First-principles data

Cd2Zn6S6TeSe in Pm, +3% biaxial strain in the (100) plane by PET-OMAD-S (machine-learned potential) → volume 22.8 Å³/atom
ZnPdTi2 in P4/mmm, no. 123, -2% biaxial strain in the (001) plane by vdW-DF → volume 16.2 Å³/atom
NiCoFe in P3m1, no. 156 by PBEsol → volume 10.7 Å³/atom
CuMnP in P-62m, no. 189 by MACE-MPA-0 (machine-learned potential) → volume 12.6 Å³/atom